Calculated properties

amorphous SiO2 with 4.1 OH per nm², etch step (*O)SiF3 + PF3(g) → *OPF2 + SiF4(g) (PF3 breaking the last Si-O back bond; once the site has reacted with 2 HF), at the Si that starts bonded to F at 1.56, F at 1.57, F at 1.57 and O at 1.60 Å, whose 1.60 Å bond breaks, 1.45 nm² cell by HSE06-D3(BJ)//r²SCAN+rVV10 with a CCSD(T) cluster correction (remark: not checked against measurements; a better way to the gas may need less; one patch of a glass that a learned potential made; one site of one small amorphous model; the surface is metastable, as it has a lower form) => energy required to desorb the volatile reaction product 0.24 eV